Calculated properties

Compound, Space group, Method, Remark, Result
Mn2Ga2Ge, P-3m1, SevenNet-0 (machine-learned potential), without LO-TO splitting, highest phonon wavenumber at q = 0 (without LO–TO splitting) 233 cm⁻¹
HfZrSiGeO8, I-4m2, vdW-DF3-opt2, -, elastic stiffness c33 448.0 GPa; elastic stiffness c44 93.42 GPa; maximum phonon frequency at Γ (simulation cell) 953.3 cm⁻¹; ν (Hill average) 0.306; polycrystalline longitudinal elastic wave velocity v_l 7.480 km/s; isotropic aggregate V_S 3.952 km/s